Computed values

Within AM05, a (010) film of TiSi (about 8 Å thick, with Mo for the outermost Ti) is found to have an electronic DOS in a window of about ±0.2 eV centered on the Fermi energy of 0.852 states/eV per atom and a largest local magnetic moment (spin contribution) of 0.000 μB. The (001) surface plane of cubic niobium carbide (4.5 Å thick film) was studied in PBE, where its electronic DOS in a window of about ±0.2 eV centered on the Fermi energy equals 0.365 states/eV per atom. The (100) surface plane of HfTiN (Cmmm) (10.4 Å thick film) was studied in PBE, where its electronic DOS in a window of about ±0.2 eV centered on the Fermi energy equals 0.650 states/eV per atom. Within PBE, the (110) surface plane of RuCoGaAl (P4mm) (4.2 Å thick film) is found to have an electronic DOS in a window of about ±0.2 eV centered on the Fermi energy of 1.549 states/eV per atom. The (110) surface plane of CuZnO$_2$ (Pmma) (6.0 Å thick film) was studied in r2SCAN+D3(BJ)-ATM, where its electronic DOS in a window of about ±0.2 eV centered on the Fermi energy equals 0.442 states/eV per atom. Within PBEsol, the (010) surface plane of Pt$_6$STe$_5$ (Cm) (5.8 Å thick film) is found to have an electronic DOS in a window of about ±0.2 eV centered on the Fermi energy of 0.476 states/eV per atom. Within r2SCAN, a (0001) surface slab of ordered Hf$_{0.25}$Ti$_{0.75}$ (approximately 9 Å thick) is found to have an electronic DOS in a window of about ±0.2 eV centered on the Fermi energy of 1.435 states/eV per atom. Within RPBE, the (100) surface plane of BaFe$_2$S$_4$ (I4/m) (7.3 Å thick film) (remark: doubtful) is found to have an electronic DOS in a window of about ±0.2 eV centered on the Fermi energy of 0.954 states/eV per atom. The (101) surface plane of ordered W$_{0.5}$Mo$_{0.5}$Si$_2$ (P4/mmm) (5.9 Å thick film) was studied in PBE, where its electronic DOS in a window of about ±0.2 eV centered on the Fermi energy equals 0.627 states/eV per atom. TiTaRu$_2$ (P4/mmm) was studied in r2SCAN, where its electronic DOS in a window of about ±0.2 eV centered on the Fermi energy equals 0.851 states/eV per atom and its average band velocity magnitude at E$_F$ equals 3.035 10⁵ m/s. Within PBEsol+SOC, the (11$\bar{2}$0) surface plane of SnCSi$_6$ (R3m) (11.2 Å thick film) is found to have an electronic DOS in a window of about ±0.2 eV centered on the Fermi energy of 0.256 states/eV per atom. Within PBEsol, the (11$\bar{2}$0) surface plane of CoPd (P$\bar{6}$m2) (6.6 Å thick film) is found to have an electronic DOS in a window of about ±0.2 eV centered on the Fermi energy of 1.338 states/eV per atom, a spin polarization around the Fermi energy of -73.62 % and a largest local magnetic moment (spin contribution) of 1.979 μB.